{"formula": "C23H12F3NO6S4", "sg": "P-1", "xc": "rVV10", "ΔEf [eV per atom]": -0.38}
{"formula": "GdPd2Si2", "sg": "I4/mmm", "case": "-4.5% uniaxial strain along [001], other dimensions held", "xc": "optPBE-vdW", "calculated Eg [eV]": 0.00}